Simulation summary

r²SCAN gives an excess carbon atom in a-Ru37Ta37N26 (cell-averaged, highest barrier point of the easiest cell-spanning diffusion path) (remark: a learned potential made the glass) a distance from C to the nearest host atom of 1.85 Å and a coordination number of C of 4.3.